{"compound": "SrRuO₃(001) surface", "space_group": "P2₁/m", "system": "O-terminated, with Sr beneath", "method": "r²SCAN", "energy of occupied surface states above the valence band maximum [eV]": 0.17, "average surface stress (fxx + fyy)/2 (positive in tension) [N/m]": 0.4}
{"compound": "In₂AlAs₃", "space_group": "I4̄m2", "system": "C-on-As substitution (CAs), site 4f at 0 0.5 0.57, in the growth that favours it most", "method": "r²SCAN+rVV10 with HSE06 band edges", "formation energy at the VBM for charge state 0 [eV]": 2.56, "formation energy at the VBM for charge state -1 [eV]": 2.60}